## LuBiO₄ (P2₁/c), n-type carriers
HSE06 with spin–orbit coupling results
(PF/τ)_max (300 K): 2.4 ×10¹⁰ W/(m K² s)
(PF/τ)_max (600 K): 6.5 ×10¹⁰ W/(m K² s)
(PF/τ)_max (900 K): 11 ×10¹⁰ W/(m K² s)